Calculated properties

Formula; Symmetry; Method; Result
TaP2NCl12; C2/c; r2SCAN+rVV10 shifted to the HSE06 gap; "RI (long-wavelength limit) 1.85; high-frequency dielectric constant 3.43; refractive index at a wavelength of 589 nm 1.90; zero-frequency electronic birefringence Δn(0) 0.023; optical birefringence at 589 nm 0.026; Abbe number 22"
SrMg2PtGa; I4mm; r2SCAN meta-GGA; "intensity reflection coefficient at 450 nm 52 %; intensity reflection coefficient at 550 nm 65 %; intensity reflection coefficient at 633 nm 72 %; intensity reflection coefficient at 650 nm 72 %"
LaPtAl3; Pnma; r2SCAN meta-GGA; "total DOS at the Fermi energy calculated with SOC 0.36 per eV per atom; spin-orbit-corrected cohesive energy E_coh 4.83 eV atom⁻¹"
RbIrOsO6; Imma; r2SCAN meta-GGA; "nearest-neighbour bond length d(Os–O) 1.87 Å; nearest-neighbour bond length d(Ir–O) 1.92 Å; nearest-neighbour bond length d(Rb–O) 3.02 Å"
buetschliite-type K2Mn(SeO3)2; -; r2SCAN+U; "Bader volume averaged over K sites 18.6 Å³; Bader volume averaged over Mn sites 10.2 Å³; Bader volume averaged over Se sites 14.5 Å³; Bader volume averaged over O sites 15.6 Å³"
Mg4InGa15; P4/mmm; r2SCAN meta-GGA; "intensity reflection coefficient at 450 nm 89 %; intensity reflection coefficient at 550 nm 90 %; intensity reflection coefficient at 633 nm 90 %; intensity reflection coefficient at 650 nm 90 %"
C8H10N4; P2_1/c; r2SCAN+rVV10; "density-of-states mass of conduction electrons 5.1 m0; 300 K effective density of conduction-band states N_C 2.9e+20 per cm³; gap to the next-higher conduction band 0.00 eV; effective mass of a hole (m*_h) 2.6 m0; density-of-states mass m_d* for holes 2.9 m0; effective density of states at the valence band edge at room temperature 1.3e+20 per cm³"
La4Pt2Au; I41/amd; r2SCAN meta-GGA; ρ × λ (worst axis) 36.5 ×10⁻¹⁶ Ω m²